r2SCAN meta-GGA predicts that Hg4MgSe4Te [Imm2] has a volume per atom of 30.3 Å^3/atom.
SevenNet-l3i5 (machine-learned potential) predicts that CoFe2Se4 [C2/m] has a volume per atom of 16.5 Å^3/atom.